Simulation summary

GaHf<sub>2</sub>Ni<sub>4</sub>Zn, film, in (10-10) orientation,, about 10 Å thick, with Pt for the outermost Ni; DFT-PBEsol (remark: doubtful); DOS near E<sub>F</sub> (about ±0.2 eV) 0.455 states/eV per atom